First-principles data

the gas-phase reaction NbCl3 → NbCl2 + Cl by optB88-vdW//PBE0-D3(BJ) (remark: not checked against measurements) => reaction enthalpy at 298 K 431.1 kJ/mol
gas-phase reaction SiCl(CH3)3 + cyclo[NHSiH2NHSiH2] → Si(CH3)3(NHSiH2NHSiH2Cl), second reactant: a molecular model of a silazane ring of two Si; surface modeled: silicon nitride by CCSD(T)//ωB97X-D3(BJ) (remark: not checked against measurements; a structure keeps a stray imaginary mode) => enthalpy of reaction at 298 K -95.6 kJ/mol
the gas-phase reaction cyclo[C(CCH)CHCHCHCHCH] → cyclo[C(CCH)CHCCHCHCH] + H by ωB97M-V//PBE0-D3(BJ) => reaction enthalpy at 298 K 475.3 kJ/mol
gas-phase reaction AlH2(CH3) → AlH(CH3) + H by r2SCAN-D4//PBE0-D3(BJ) (remark: not checked against measurements) => reaction enthalpy at 298 K 338.2 kJ/mol
gas-phase formation of NbHI4 and BH2I from NbI5 and BH3 via ligand exchange by PW6B95-D3(BJ)//ωB97X-D3(BJ) (remark: not checked against measurements) => enthalpy of reaction at 298 K 16.5 kJ/mol
gas-phase reaction InMe2Cl + NH3 → InMe2(NH2) + HCl by r2SCAN-D4//PBE0-D3(BJ) (remark: not checked against measurements) => reaction enthalpy at 298 K 122.3 kJ/mol
gas-phase reaction Rh(cod)Cp → Rh(cyclo[CH2CH2CHCHCH2CHCHCH])Cp + H, cod: 1,5-cyclooctadiene by optB88-vdW//PBE0-D3(BJ) (remark: not checked against measurements) => reaction enthalpy at 298 K 355.4 kJ/mol
gas-phase reaction Ru(C2H5)Cp(CO)2 + SiH3OH → Ru(OSiH3)Cp(CO)2 + C2H6, second reactant: a molecular model of a lone silanol, in its smallest model; surface modeled: silica by ωB97M-V//ωB97X-D3(BJ) (remark: not checked against measurements) => enthalpy of reaction at 298 K -10.2 kJ/mol, Gibbs free energy change for the reaction at 100 °C and 1 bar -4.5 kJ/mol, Gibbs free energy change for the reaction at 200 °C and 1 bar -2.5 kJ/mol, Gibbs free energy change for the reaction at 300 °C and 1 bar -0.3 kJ/mol, Gibbs free energy change for the reaction at 400 °C and 1 bar 2.0 kJ/mol
gas-phase reaction Sn(OEt)4 + NH3 → Sn(NH2)(OEt)3 + EtOH by ωB97M(2)//PBE0-D3(BJ) (remark: not checked against measurements) => reaction enthalpy at 298 K 24.7 kJ/mol
the gas-phase ligand exchange WF6 + Al(C2H5)3 → W(C2H5)F5 + Al(C2H5)2F by ωB97M-V//ωB97X-D3(BJ) (remark: not checked against measurements) => enthalpy of reaction at 298 K -47.6 kJ/mol, Gibbs free energy change for the reaction at 100 °C and 1 bar -58.7 kJ/mol, Gibbs free energy change for the reaction at 200 °C and 1 bar -61.6 kJ/mol, Gibbs free energy change for the reaction at 300 °C and 1 bar -64.5 kJ/mol, Gibbs free energy change for the reaction at 400 °C and 1 bar -67.4 kJ/mol
gas-phase reaction cyclo[C(CH2)CHCHCHCH] → cyclo[C(CH2)CHCCHCH] + H by PBE0-D3(BJ) (remark: not checked against measurements) => reaction enthalpy at 298 K 472.5 kJ/mol, ΔrS at 298 K, 1 bar 125 J/(mol K)
gas-phase reaction Li(OiPr) → Li(OH) + propene by ωB97M-V//PBE0-D3(BJ) (remark: not checked against measurements) => reaction enthalpy at 298 K 62.7 kJ/mol, G(products) − G(reactants) at 298 K and 1 bar 17 kJ/mol, G(products) − G(reactants) at 500 K and 1 bar -16 kJ/mol, G(products) − G(reactants) at 700 K and 1 bar -48 kJ/mol
gas-phase reaction InCl2(NHiPr) → InHCl2 + HN=CMe2 by PBE0-D3(BJ) (remark: not checked against measurements) => reaction enthalpy at 298 K 86.8 kJ/mol, molar reaction entropy Δ_rS_m at 298 K and 1 bar 170 J/(mol K)
gas-phase reaction HfI4 + C6H5OH → Hf(OC6H5)I3 + HI, second reactant: a molecular model of a phenolic hydroxyl; surface modeled: an oxidised carbon mask, or a resist by PBE0-D3(BJ)//ωB97X-D3(BJ) (remark: not checked against measurements) => enthalpy of reaction at 298 K -10.5 kJ/mol
gas-phase reaction SiH3(NsBu2) + H2O → SiH3(OH) + HNsBu2 by PBE0-D3(BJ) (remark: not checked against measurements) => reaction enthalpy at 298 K -39.1 kJ/mol, molar reaction entropy Δ_rS_m at 298 K and 1 bar 27 J/(mol K)
gas-phase oxidative addition CoCp(CO) + H2O → CoHCp(OH)(CO) by CCSD(T)//ωB97X-D3(BJ) (remark: the same calculation in ωB97M-V missed its lab check on transition metals' reaction enthalpies; a large T1 diagnostic) => enthalpy of reaction at 298 K 5.0 kJ/mol
gas-phase oxidative addition of HCl to MoI4 to form MoHClI4 by CCSD(T)//ωB97X-D3(BJ) (remark: the same calculation in ωB97M-V missed its lab check on transition metals' reaction enthalpies) => enthalpy of reaction at 298 K 85.6 kJ/mol
gas-phase reaction SiMe3(OEt) + NH3 → SiMe3(NH2) + EtOH by ωB97M-V//PBE0-D3(BJ) (remark: not checked against measurements) => reaction enthalpy at 298 K 51.3 kJ/mol, G(products) − G(reactants) at 298 K and 1 bar 45 kJ/mol, G(products) − G(reactants) at 500 K and 1 bar 38 kJ/mol, G(products) − G(reactants) at 700 K and 1 bar 30 kJ/mol
the gas-phase ligand exchange NbCl5 + SiH2I2 → NbCl4I + SiH2ClI by r2SCAN-D4//ωB97X-D3(BJ) (remark: not checked against measurements) => enthalpy of reaction at 298 K -4.4 kJ/mol
gas-phase reaction HfBr4 → HfBr3 + Br by optB88-vdW//PBE0-D3(BJ) (remark: not checked against measurements) => reaction enthalpy at 298 K 432.8 kJ/mol
the gas-phase reaction MoHCl3(NCMe)2 → MoCl2(NCMe)2 + HCl, NCMe: acetonitrile by r2SCAN-D4//PBE0-D3(BJ) (remark: not checked against measurements) => reaction enthalpy at 298 K 105.6 kJ/mol
gas-phase silyl group transfer between MoOCl4 and SiH4 producing MoO(SiH3)Cl3 and HCl by PBE0-D3(BJ)//ωB97X-D3(BJ) (remark: not checked against measurements) => enthalpy of reaction at 298 K 23.1 kJ/mol
gas-phase reaction Ru(cymene)(chd) → Ru(cymene) + chd, chd: 1,3-cyclohexadiene, cymene: p-cymene by optB88-vdW//PBE0-D3(BJ) (remark: not checked against measurements) => reaction enthalpy at 298 K 366.1 kJ/mol
the gas-phase silylation Si(CH3)3(N(CH3)2) + Si2H6 → CH3Si(CH3)2SiH3 + SiH3N(CH3)2 by PBE0-D3(BJ)//ωB97X-D3(BJ) (remark: not checked against measurements) => enthalpy of reaction at 298 K 13.9 kJ/mol
the gas-phase protolysis TaF5 + CH3OH → Ta(CH3O)F4 + HF by r2SCAN-D4//ωB97X-D3(BJ) (remark: the same calculation in ωB97M-V missed its lab check on transition metals' reaction enthalpies) => enthalpy of reaction at 298 K 11.8 kJ/mol
gas-phase reaction GeEt2 → GeHEt + C2H4 by r2SCAN-D4//PBE0-D3(BJ) (remark: not checked against measurements) => reaction enthalpy at 298 K 123.8 kJ/mol
bimolecular gas-phase abstraction step CH3 + WOCl4 → CH3Cl + WOCl3 by PW6B95-D3(BJ)//ωB97X-D3(BJ) (remark: the same calculation in ωB97M-V missed its lab check on transition metals' reaction enthalpies; strong spin-orbit coupling is left out) => enthalpy of reaction at 298 K -68.6 kJ/mol
the gas-phase ligand exchange MoO2I2 + Zn(C2H5)2 → MoO2(C2H5)I + Zn(C2H5)I by PBE0-D3(BJ)//ωB97X-D3(BJ) (remark: not checked against measurements) => enthalpy of reaction at 298 K -66.9 kJ/mol
gas-phase reaction W(OEt)5 → WH(OEt)4 + MeCHO by ωB97M(2)//PBE0-D3(BJ) (remark: not checked against measurements) => reaction enthalpy at 298 K 181.1 kJ/mol
reaction of SiH2Cl2 with (CH3)2NNH2 to form SiHCl2NHN(CH3)2 and H2 in the gas phase by r2SCAN-D4//ωB97X-D3(BJ) => enthalpy of reaction at 298 K -71.4 kJ/mol
gas-phase reaction C6H5NH2 + cyclo[NHSiH2NHSiH2] → C6H5NHSiH2NHSiH2NH2, second reactant: a molecular model of a silazane ring of two Si; surface modeled: silicon nitride by PW6B95-D3(BJ)//ωB97X-D3(BJ) (remark: not checked against measurements; a structure keeps a stray imaginary mode) => enthalpy of reaction at 298 K -94.7 kJ/mol
gas-phase reaction SiH2Br2 → SiHBr + HBr by ωB97M-V//PBE0-D3(BJ) (remark: not checked against measurements) => reaction enthalpy at 298 K 262.8 kJ/mol